Calculated properties

Within r²SCAN + T-matrix and Boltzmann transport, iron at the magnesium position in periclase (MgO) (defect charge +1, spin moment 5 μ_B, concentration 1·10²⁰ cm⁻³, neglecting scattering by free electrons and holes) (remark: this method missed its lab check on dopants that give free carriers; the defect's scattering is probably a little low; leaves out scattering by the defect's spin or reorientation) is found to have a mean phonon-defect scattering rate from the force-constant change alone (2 THz) of 0.020 ns⁻¹, a mean phonon-defect scattering rate from the force-constant change alone (3 THz) of 0.096 ns⁻¹, a mean phonon-defect scattering rate from the force-constant change alone (4 THz) of 0.24 ns⁻¹, a mean phonon-defect scattering rate from the force-constant change alone (6 THz) of 1.1 ns⁻¹, a mean phonon-defect scattering rate from the force-constant change alone (8 THz) of 23 ns⁻¹ and a mean phonon-defect scattering rate from the force-constant change alone (12 THz) of 84 ns⁻¹.
Interstitial copper diffusion in Si2N2O in Cmc2_1 (path: the lowest for long-range travel along one line, charge +1) was studied in DFT-r2SCAN (remark: not checked against measurements), where its migration barrier equals 0.25 eV, its migration volume (positive if pressure raises the barrier) equals 6.7 Å³, its slope of the migration barrier with tensile biaxial strain in the (001) plane equals -104 meV/% and its slope of the migration barrier with tensile strain under uniaxial stress along [100] equals -10 meV/%.
Within r²SCAN+rVV10, a 2-atom Bi cluster on bare NiSi(010), in the setting Pnma, whose b is the shortest axis (lowest form found, including any reaction with the surface) (remark: may include a change of the surface itself; it reacts with the surface, and a lower structure may well be missing; the thin slab distorts; the surface is metastable, as it has a lower form) is found to have a shortest Bi-Bi distance within the cluster of 3.86 Å, a shortest distance to a surface Si atom of 2.62 Å, a net Bader charge on the cluster of 0.34 e, a net Hirshfeld spin moment on the cluster of 0.0 μB and an adhesion energy against the free cluster frozen in this shape (positive if bound) of 6.44 eV.
Within harmonic transition-state theory on r²SCAN+rVV10//rev-vdW-DF2, the reaction TaNF4* + H* → TaNF3* + HF* on N-terminated ε-TaN(10-11) (remark: the same calculation in rev-vdW-DF2 missed its lab check on barriers; a lower path, on which other bonds change too, may exist; a much lower path may exist; a reactant or product has no intact minimum) is found to have a log10 of the forward rate constant in s⁻¹ (200 °C, per site at unit coverages) of -14.5, a log10 of the forward rate constant in s⁻¹ (300 °C, per site at unit coverages) of -9.6 and a log10 of the forward rate constant in s⁻¹ (400 °C, per site at unit coverages) of -6.2.
the gas-phase dissociative ionization e⁻ + ZnH(NEtMe) → ZnH + NEtMe⁺ (rearranged) + 2 e⁻ was studied in B2GP-PLYP-D3(BJ)//ωB97X-D3(BJ) (remark: not checked against measurements), where its thermochemical threshold energy at 0 K equals 8.21 eV.
Within PBEsol + Landauer transport, C in fcc Ir (at the Σ7 (321)[-111] STGB) (interstitial impurity, 3.62 impurity atoms per nm²) (remark: the same calculation in r2SCAN missed its lab check on pure metals' clean boundaries; the functionals differ widely on the added resistance; may not be converged) is found to have a specific resistance added to the clean boundary's of -0.064 fΩ m², a specific resistance of 0.660 fΩ m², a mean electron reflection probability of 57.1 % and a Landauer conductance per area of 0.8650 ×10¹⁵ S/m².
Adsorbed Cl* on the (111) facet of Cu in Fm-3m (step adsorption of Cl on unreconstructed Cu(557), A steps ({100} microfacets), 12.4 Å wide terraces, 1 Cl per 7.6 Å of step, binding to 2 edge-row Cu and 1 terrace Cu) was studied in r²SCAN+rVV10 on rescaled PBEsol geometries (remark: not checked against measurements), where its energy relative to its best terrace site equals -0.28 eV.
Within rev-vdW-DF2, H2O adsorbate on a clean TiC(100) substrate (molecular adsorption, coverage 0.82 nm⁻²) (remark: the same calculation in r2SCAN+rVV10 missed its lab check) is found to have an adsorption energy (negative if bound) of -0.61 eV.
Within DFT (LDA), a perovskite cell of 8 CaTiO3 units with co-substitution of 2 Ca by Y and 2 Ti by Al (single SQS, zero stress, space group P1, pseudocubic axes with a ≤ b ≤ c) (remark: not checked against measurements; the perovskite cell's tilts and polarity may come from its cation order; the cell is polar, so this may be a frozen ferroelectric's response; includes local shifts around the defects) is found to have an ionic polarization from formal charges of 7.9 μC/cm².
Within r²SCAN-D4//PBE0-D3(BJ), the gas-phase reaction AsPh3 → AsPh2 + Ph (remark: not checked against measurements) is found to have a bond dissociation enthalpy at 298 K of 277.6 kJ/mol.
Within rev-vdW-DF2//r²SCAN+rVV10, an inhibitor layer of pyridine (bound by pyridine → pyridine*) on wurtzite-type CoO(0001) surface with a bridging OH coverage of 5.7 nm⁻² (model of the native oxide of Co) (surface cell area 1.40 nm²) (remark: r2SCAN+rVV10 missed its lab check on layers' densities and losses; this layer may not form; this method nearly closes the oxide's gap) is found to have a saturation coverage (until sites run out or further molecules gain over 0.5 eV less than the first) of 2.8 molecules per nm².
An O atom (bonded to 1 In, 1 Ga and 2 Zn at 1.87 to 2.25 Å) in amorphous mixed oxide of indium, gallium and zinc in the atomic proportions 1:1:2 (pristine structure from quench run 6) was studied in DFT-r2SCAN (remark: such values missed their lab check; a learned potential made the glass), where its quadrupole coupling C_Q of ¹⁷O equals -2.82 MHz and its field-gradient asymmetry η equals 0.17.
Within DFT-PBEsol, wurtzite-structure ZnO with an overall cation-site Mg fraction of 25% and the dopants filling adjacent cation layers along c in turn (Zn36Mg12O48 cell at its equilibrium lattice parameters) (remark: the same calculation in r2SCAN+rVV10 missed its lab check) is found to have an optical permittivity perpendicular to c of 4.45 and an optical permittivity along c of 4.34.
S_Ru at the unstable stacking fault along the 1/3[-12-10] slip path on (10-10) in Ru in P6_3/mmc was studied in PBEsol on r²SCAN geometries (remark: not checked against measurements; a lower structure may be missing), where its segregation energy (on the site nearest the fault plane, negative if bound) equals -0.905 eV and its segregation energy (on the lowest site near the fault, negative if bound) equals -0.976 eV.
Within r²SCAN + Landauer transport, the H-doped Σ3 (110) twist grain boundary of bcc Mo (interstitial impurity, 1.19 impurity atoms per nm²) (remark: this method missed its lab check on pure metals' clean boundaries; may not be converged) is found to have a specific resistance added to the clean boundary's of 0.015 fΩ m², a specific resistance of 0.775 fΩ m², a mean electron reflection probability of 47.3 % and a Landauer conductance per area of 0.6099 ×10¹⁵ S/m².
Antimony at the aluminum position in NiAl in Pm-3m was studied in DFT-r2SCAN (remark: not checked against measurements), where its formation energy relative to that of Sb's most stable site (extreme Ni-rich limit, where a native defect costs no energy) equals 0.00 eV, its formation energy relative to that of Sb's most stable site (extreme Al-rich limit, where a native defect costs no energy) equals 0.00 eV and its formation energy relative to that of Sb's most stable site (chemical potentials midway between their two extremes) equals 0.00 eV.
Boron at the zinc position in ZnInGaO4 in R3m (ordered cell, defect charge +1, defect density 1e20 cm⁻³, relaxation time approximation at 300 K, scattering by free carriers not included) was studied in r²SCAN + T-matrix and Boltzmann transport (remark: this method missed its lab check on dopants that give free carriers; the defect's scattering is probably a little low; the real, disordered material conducts heat much less well), where its phonon frequency (below which 50% of the heat is carried) equals 1.3 THz and its phonon mean free path (below which 50% of the heat is carried) equals 280 nm.
a free-standing (0001)-cut membrane of corundum-structured Al2O3 (R-3c) comprising 8 cationic layers (indexing cell 4.8 Å × 4.8 Å × 13.0 Å, HF uptake of 1 per 20 Å² per side) was studied in one-shot HSE06 on r²SCAN+rVV10 orbitals and geometries (remark: not checked against measurements), where its surface energy (mean of both faces, relative to the crystal and free HF at 0 K) equals 0.09 J/m², its energy relative to the bulk α (corundum, R-3c) phase and free HF at 0 K equals 13.7 meV per cation and its energy change from the bare film (per HF taken up, negative if favorable) equals -2.018 eV.
Hf0.5Zr0.5O2 (Pbcn, SG 60) (epitaxially strained to the (001) plane of the polar phase at -2% biaxial strain, in its own lowest-energy orientation, single Hf16Zr16O64 SQS) was studied in DFT-PBEsol (remark: not checked against measurements), where its energy relative to the polar Pca21 film equals 50.9 meV per formula unit.
an isolated neutral C–Tl atom pair (lowest-energy electronic solution found, head-on encounter, energy as E_CM) was studied in scalar-relativistic CCSD(T) (remark: not checked against measurements; lacks spin-orbit coupling, which matters here), where its distance of closest approach (at 1 eV) equals 1.652 Å, its distance of closest approach (at 3 eV) equals 1.550 Å, its distance of closest approach (at 10 eV) equals 1.364 Å, its distance of closest approach (at 30 eV) equals 1.145 Å and its distance of closest approach (at 100 eV) equals 0.888 Å.
Within ωB97X-D3(BJ), the vapor-phase conversion of Al(CH3)2Cl and Al(C2H5)3 into Al(C2H5)(CH3)2 and Al(C2H5)2Cl by exchange of ligands is found to have a Al-Cl distance (reacting bond in the first reactant) of 2.11 Å, a Al-Cl Mayer bond order (reacting bond in the first reactant) of 1.14, a Hirshfeld charge on the Al in the first reactant of 0.58 e, a Al-C distance (reacting bond in the second reactant) of 1.96 Å, a Al-C Mayer bond order (reacting bond in the second reactant) of 1.03 and a Hirshfeld charge on the Al in the second reactant of 0.57 e.
Within r²SCAN-D4//ωB97X-D3(BJ), the gas-phase ion-pair formation e⁻ + dioxane → C4H7O2⁺ (SMILES [CH]1COCCO1) + H⁻ + e⁻ (parent molecule: 1,4-dioxane) (remark: not checked against measurements) is found to have a thermochemical threshold energy at 0 K of 9.69 eV.
The reaction MoCl5 → MoCl4* + Cl* at a full inhibitor layer of bis(dimethylamino)dimethylsilane (bound by SiMe2(NMe2)2 → SiC4H12N* + C2H6N*; 1.1 per nm²) on TiN (100), bare (surface cell area 1.78 nm²) was studied in r²SCAN+rVV10 (remark: not checked against measurements; from a constrained structure, not a true saddle; other bonds change too), where its transition-state energy (relative to the separated reactants) equals -4.56 eV, its activation barrier (from the adsorbed state) equals 0.06 eV and its shift of the transition-state energy by the inhibitor (inhibited less uninhibited surface, each at its best site) equals 1.07 eV.
Within rev-vdW-DF2//r²SCAN+rVV10, the etch step (*Si)2(*SiF)SiF + F2(g) → (*Si)2SiF2 + *SiF2 (F2 breaking the Si-Si dimer bond) on Si(100)-(2×1):F with one F on each dimer atom (1.18 nm² supercell) (remark: not checked against measurements) is found to have a reaction energy (from the separated reactants to the product) of -8.01 eV.
B2 MgAg in Pm-3m was studied in RPBE (remark: not checked against measurements), where its squared Drude plasma energy equals 68.5 eV².
the Pt(001)/P4mm-PbTiO3(001)/Pt(001) junction in short circuit (17 cation planes thick, ending in TiO2, fcc Pt strained to fit the film, abrupt single-domain model, with Hf in place of all the outermost cations at its top interface, polarized toward the top interface) was studied in r²SCAN+rVV10 (remark: not checked against measurements), where its out-of-plane zero-field polarization of the structure in the film's middle equals 99.9 μC/cm², its electric displacement field in the film's middle equals 101.0 μC/cm², its out-of-plane strain in the film's middle (relative to the bulk at the same in-plane lattice) equals 1.4 % and its mean out-of-plane polar cation-anion offset in the bulk equals 0.41 Å.
In on Co's site in CoSi2 in Fm-3m was studied in DFT-r2SCAN (remark: not checked against measurements), where its formation energy relative to that of In's most stable site (extreme Co-rich limit, where a native defect costs no energy) equals 1.52 eV, its formation energy relative to that of In's most stable site (extreme Si-rich limit, where a native defect costs no energy) equals 0.12 eV and its formation energy relative to that of In's most stable site (chemical potentials midway between their two extremes) equals 0.82 eV.
Within DFT-PBEsol, LaPdSn in P-62m (r2SCAN-relaxed structure) is found to have a product ρλ of resistivity and mean free path (constant mean free path, along a) of 69.1 ×10⁻¹⁶ Ω m², a product ρλ of resistivity and mean free path (constant mean free path, along c) of 25.1 ×10⁻¹⁶ Ω m² and a product ρλ of resistivity and mean free path (constant mean free path, from the conductivity's mean over directions) of 43.7 ×10⁻¹⁶ Ω m².
rutile TiO2 with 2 Al for Ti and 1 O vacancy in 8 formula units (lowest arrangement found, stress-free, space group Cm, the ideal rutile cell's axes a ≤ b, single domain at 0 K and fixed strain) was studied in DFT-PBEsol (remark: the same calculation in r2SCAN+rVV10 missed its lab check; a lower form of the rutile cell exists; undoped rutile TiO2 comes out much too soft), where its lowest principal static permittivity equals 28.2, its middle principal static permittivity equals 29.4 and its highest principal static permittivity equals 78.3.
Within PBEsol ΔSCF on r²SCAN geometries, aluminum at the silicon position next to carbon at the oxygen position in α-quartz SiO2 (charge +3, atom: O with 1 C at 1.12 Å, part of the defect) (remark: such values missed their lab check; less sure, as charge may have moved towards the hole) is found to have a core-level O 1s binding-energy shift (relative to the perfect crystal) of 6.10 eV.
Within r²SCAN+rVV10, substitutional Al on the B site (Al_B) in freestanding monolayer h-BN (remark: such values missed their lab check) is found to have a transition level above valence band (0/-1) of 4.06 eV and a transition level relative to the vacuum level (0/-1) of -1.98 eV.
A Ga atom (bonded to 5 O at 1.89 to 1.97 Å) (the lower in coupling of 2 such) in amorphous Ga-Zn mixed oxide with a molar Ga-to-Zn ratio of 5:1 (pristine structure from quench run 1) was studied in DFT-r2SCAN (remark: such values missed their lab check; a learned potential made the glass), where its quadrupole coupling C_Q of ⁷¹Ga equals 11.3 MHz and its field-gradient asymmetry η equals 0.79.